Relaxed structures from a DFT study of La on Zr's site next to N on O's site in ZrO2 (P21/c); on the O site with 3 Zr at a mean 2.09 Å

They can include metastable forms, forms that only their symmetry keeps from distorting, and reference structures, such as a clean host or a free molecule. Many lattices were held, and may come from another functional. Learned potentials proposed many of the starting structures, and made any amorphous part.

A supercell with the defect (1 La, 1 N, 95 O and 47 Zr atoms, charge +1, net moment 1 μB), relaxed in HSE06:
144
Lattice="-4.2917 -10.4497 -5.2508 4.2917 -10.4497 5.2508 -11.1685 5.2249 5.2802" pbc="T T T"
Zr -3.369 -10.218 -3.717
O -4.962 -9.108 -2.728
O -4.512 -11.789 -2.474
O -4.509 -6.567 -2.505
O -7.753 -9.509 -1.87
O -2.626 -14.773 -1.841
O -2.626 -9.543 -1.839
O -2.638 -4.381 -1.82
Zr -6.056 -10.658 -1.528
Zr -6.075 -5.449 -1.525
Zr -3.834 -13.283 -1.103
Zr -8.965 -8.056 -1.082
Zr -3.847 -8.058 -1.099
O -2.11 -17.403 -0.793
O -2.149 -12.166 -0.791
O -7.262 -12.132 -0.763
O -12.406 -6.943 -0.765
O -2.138 -6.937 -0.791
O -7.309 -6.871 -0.706
O -0.279 -9.145 -0.157
O -5.402 -14.394 -0.108
O -0.223 -14.379 -0.129
O -10.523 -9.169 -0.092
O -5.41 -9.179 -0.116
O -10.516 -3.953 -0.102
O -5.405 -3.972 -0.108
O -0.215 -3.979 -0.115
O -0.107 -19.499 -0.013
O -4.931 -11.715 0.144
O -4.945 -6.505 0.12
O -10.082 -6.493 0.166
O -3.06 -13.987 0.784
O -8.177 -8.772 0.772
O -3.094 -8.723 0.791
O -8.163 -3.577 0.788
O -13.259 -3.538 0.809
O -3.086 -3.528 0.833
Zr -1.329 -18.059 1.105
Zr -6.484 -12.828 1.125
Zr -1.385 -12.849 1.116
Zr -11.642 -7.617 1.127
Zr -6.501 -7.626 1.121
Zr -1.4 -7.573 1.094
Zr -11.615 -2.4 1.134
Zr -6.478 -2.406 1.094
Zr -1.346 -2.421 1.103
Zr 0.695 -10.125 1.418
Zr -4.261 -15.455 1.541
Zr 0.932 -15.455 1.543
Zr -4.254 -10.23 1.527
Zr -4.25 -5.017 1.52
Zr 0.902 -5.01 1.526
Zr -4.23 0.224 1.517
Zr -9.399 -10.202 1.562
Zr -9.391 -5.017 1.569
O -2.531 -0.902 1.817
O -2.577 -16.611 1.864
O -2.56 -11.362 1.85
O -7.709 -11.341 1.888
O -12.831 -6.13 1.869
O -2.555 -6.105 1.852
O -7.663 -0.922 1.857
O -7.776 -6.28 2.062
O -5.815 -14.328 2.524
O -0.663 -14.337 2.495
O -5.804 -9.1 2.513
O -0.85 -9.071 2.466
O -10.93 -3.907 2.532
O -5.83 -3.907 2.52
O -0.671 -3.89 2.51
O -5.81 1.336 2.514
O -10.967 -9.097 2.551
O -0.201 -11.775 2.723
O -5.345 -6.556 2.733
O -5.369 -17.02 2.777
O -5.368 -11.791 2.765
O -10.497 -11.727 2.795
O -10.51 -6.581 2.807
O -0.219 -6.548 2.75
O -10.491 -1.364 2.771
O -5.339 -1.356 2.755
O 1.444 -9.497 3.23
O -8.635 -14.789 3.437
O -3.469 -14.756 3.401
O -3.503 -9.583 3.443
O -8.573 -9.397 3.439
O -8.572 -4.268 3.404
O -3.503 -4.333 3.444
O -8.598 0.89 3.436
Zr -6.908 -10.663 3.73
Zr -1.775 -10.673 3.735
Zr -12.115 -5.459 3.736
Zr -1.779 -5.424 3.746
Zr -6.84 -5.345 3.708
Zr -6.923 -15.891 3.758
Zr -12.098 -10.681 3.758
Zr -12.08 -0.246 3.765
Zr -6.888 -0.212 3.75
Zr -4.636 -8.051 4.131
Zr 0.425 -8.03 4.142
Zr -4.672 -13.296 4.165
Zr 0.457 -13.306 4.158
Zr -9.771 -13.237 4.183
Zr -9.924 -8.077 4.202
Zr -9.805 -2.822 4.165
Zr -4.642 -2.805 4.17
Zr -9.809 2.373 4.201
O 2.173 -12.354 4.445
O -2.97 -12.167 4.485
O -8.106 -12.113 4.502
O -2.957 -6.949 4.462
O -8.107 -1.693 4.476
O -8.411 -6.51 4.978
O -6.227 -9.18 5.128
O -1.099 -9.177 5.14
O -6.212 -3.931 5.133
O -5.824 -6.508 5.299
O -10.947 -11.67 5.41
O -5.759 -11.719 5.391
O -0.634 -11.725 5.369
O -11.046 -6.482 5.385
O -0.654 -6.488 5.393
O -10.954 -1.278 5.399
O -5.776 -1.245 5.4
O -10.877 3.894 5.494
O 1.296 -8.803 5.96
O -9.079 -3.505 6.039
O -9.02 -8.723 6.071
O -3.936 -8.718 6.065
O -3.888 -3.499 6.057
O -9.031 1.68 6.062
N -8.577 -6.148 6.298
Zr -7.156 -7.797 6.398
Zr -2.208 -7.619 6.379
Zr -7.347 -2.355 6.36
Zr -5.043 -10.283 6.809
Zr -5.076 -4.993 6.771
O -8.538 -11.361 7.119
O -3.381 -6.106 7.087
O -8.557 -0.909 7.123
O -6.556 -3.769 7.704
O -6.642 -9.198 7.804
O -6.156 -6.677 7.904
La -7.82 -5.345 9.022
